First-principles data

Crystal & Symmetry & Case & Theory & Electron affinity χ [eV] \\
\hline
TlZnPO$_4$ (101) & P2$_1$ & outermost layer O, subsurface Tl$_2$O, from the bulk band edges & HSE06 & 1.89 \\